Computed values

LiMgAsO4 (Pnma), at 300 K
functional: r²SCAN
lattice thermal conductivity: 3.4 W/(m K)
isotopically pure lattice thermal conductivity: 3.4 W/(m K)
lattice thermal conductivity in 100 nm grains: 2.7 W/(m K)
lattice thermal diffusivity: 1.2 mm²/s
isochoric heat capacity: 2.79 MJ/(m³ K)
heat capacity weighted anharmonic linewidth percent of frequency: 5.7